As measured, unstrained Fe3Si (DO3, Fm-3m) has a saturation moment per atom of 1.2 μB (extrapolated to 0 K). D03 Fe₃Si (-3.6% uniaxial strain along [110], other dimensions held) was studied in DFT (LDA), where its net spin moment equals 1.10 μ_B/atom.
Within PET-OMAD-S+D3(BJ) (machine-learned potential), Ba₂Cu₂Cd₂S₅ in C2/m, No. 12 (-2% uniaxial strain along [001]) is found to have a V/N of 20.8 Å^3/atom.
Ge₂Ga₂Se₅ in R3m, No. 160 was studied in r²SCAN+rVV10, where its V/N equals 22.4 Å^3/atom.
GaB4N4Sb in Imm2 was studied in DFT (PBEsol), where its V/N equals 9.2 Å^3/atom.
LaCu₂B₂C in I4/mmm, No. 139 was studied in PET-MAD-S 1.6 (machine-learned potential), where its ΔEf equals -0.32 eV/atom.
ZrTiBSe in R3m, No. 160 was studied in PBEsol+DMFT, where its max. long-lived d moment (PM state) equals 0.052 μ_B, its largest instantaneous d-shell magnetic moment equals 1.553 μ_B and its quasiparticle mass enhancement equals 1.067.
SnSi₆C in P3m1, No. 156 (at 5 GPa) was studied in PET-MAD-S 1.6 (machine-learned potential) (remark: without LO-TO splitting), where its maximum zone-center phonon frequency (no LO-TO splitting) equals 655 cm⁻¹.
HfSi₂GeO₈ in Cmm2, No. 35 was studied in TPSSh, where its calculated bandgap equals 3.95 eV.
Mg₂ScWS₃O₃ in P1, No. 1 was studied in PET-OMAD-S (machine-learned potential), where its bulk modulus K equals 94 GPa.
Within DFT (r2SCAN), Ba₃Zn₂ in P3̄m1, No. 164 is found to have a calculated bandgap of 0.00 eV.
Within DFT (PBEsol), In2Al2PAs3 in P3m1 is found to have a ΔEf of -0.30 eV/atom.
Within DFT (PBEsol), KAg2AsCl6 in R-3 is found to have an electron effective mass m* of 0.94 m0.
Within SevenNet-l3i5 (machine-learned potential), Bi₄As₂Se₃S in Cm, No. 8 is found to have a modulus of rigidity (Hill average) of 8.72 GPa, a modulus of elasticity (Hill average) of 22.65 GPa, a highest Γ-point phonon frequency of the simulation cell of 243.8 cm⁻¹, an alloy formation enthalpy from the C2/m parent compounds Bi₂AsS₂ and Bi₂AsSe₂ of 0.803 meV/atom, a VRH Poisson's ratio of 0.299 and an isotropic aggregate VP of 2.066 km s⁻¹.
Within DFT (PBEsol), Be3Hg5S6Se2 in P3m1 (remark: without LO-TO splitting) is found to have a maximum zone-center phonon frequency (no LO-TO splitting) of 623 cm⁻¹.
Within DFT (r2SCAN), orthorhombic Cd₂SnO₄ (+0.75% uniaxial strain along [001]) is found to have a lowest optical phonon frequency at Γ (imaginary shown as negative) of 77.47 cm⁻¹, a κl,avg (300 K) of 6.679 W/(m·K) and an isotropic average of the lattice thermal conductivity tensor at room temperature in the absence of isotopic disorder of 6.748 W/(m·K).
Within PET-OMAD-S (machine-learned potential), ordered MgZr₀.₅Ti₀.₅ in P4mm, No. 99 is found to have a single-crystal elastic constant C11 of 113.5 GPa, a single-crystal elastic constant C12 of 3.60 GPa, a single-crystal elastic constant C13 of 42.02 GPa, a single-crystal elastic constant C33 of 70.99 GPa and a single-crystal elastic constant C44 of 46.61 GPa.
Within HSEsol, In4Al2NSb2As3 in Pm is found to have a V/N of 25.3 Å^3/atom.
SnPtS₂Te₂ in P2/m, No. 10 was studied in HSE06+D3(BJ), where its V/N equals 23.8 Å^3/atom.
NaCeS₂ in R3̄m, No. 166 was studied in SCAN0, where its V/N equals 24.6 Å^3/atom.
Within DFT (LDA), Zn2SSe in P-4m2 (+1.6% biaxial strain in the (001) plane) is found to have a V/N of 20.2 Å^3/atom.
NbVTa₂ in Fm3̄m, No. 225 was studied in DFT (PBEsol), where its ΔEf equals 0.04 eV/atom.
Within GW (G₀W₀@r²SCAN), BeC2 in P42/mnm is found to have a calculated bandgap of 3.13 eV.
MgZn₃S₂Te₂ in R3m, No. 160 was studied in PET-OMAD-S (machine-learned potential), where its single-crystal elastic constant C44 equals 12.97 GPa, its VRH Poisson's ratio equals 0.334, its isotropic aggregate VP equals 4.157 km s⁻¹, its shear sound speed (polycrystalline) equals 2.075 km s⁻¹ and its Debye temperature from elastic wave velocities equals 238.9 K.
Within PBEsol+D3(BJ), AsSBr in P63mc is found to have a ΔEf of -0.47 eV/atom.
Within DFT (PBEsol), Au₄GeBi₂S in I4/mmm, No. 139 (remark: without LO-TO splitting) is found to have a maximum zone-center phonon frequency (no LO-TO splitting) of 180 cm⁻¹.
Sn2PbSi in P3m1 was studied in DFT (PBEsol), where its ΔEf equals 0.23 eV/atom.
InGa4P5 in I-4m2 was studied in hybrid DFT (HSE06), where its electron effective mass m* equals 0.24 m0.
Within PET-OMAD-S (machine-learned potential), SnGe2Si2C in P1 is found to have a bulk modulus K of 88 GPa.
Within SevenNet-l3i5 (machine-learned potential), LaInCN₂O₂ in P3m1, No. 156 is found to have a lowest optical phonon frequency at Γ (imaginary shown as negative) of 80.45 cm⁻¹.
Within HISS, Cs₂HgBr in Cmcm, No. 63 is found to have a V/N of 52.0 Å^3/atom.
CaAuCd₃ in I4mm, No. 107 was studied in DFT (PBEsol), where its lowest optical phonon frequency at Γ (imaginary shown as negative) equals 63.01 cm⁻¹.
Within DFT (r2SCAN), Fr₂Ga₂P₂O in C2/m, No. 12 (on the lattice of Fr2Ga2As2O) (remark: without LO-TO splitting) is found to have a maximum zone-center phonon frequency (no LO-TO splitting) of 590 cm⁻¹.